At the PBE+D3(BJ) level, a 2D sheet of niobium tungsten molybdenum sulfide NbWMo2S8 [Cm, no. 8] (2L) shows a nearest-neighbor distance averaged over all atoms of 2.407 Å, a vertical height h between the lowest and highest atoms of 9.059 Å and an avg. interlayer spacing of 5.896 Å.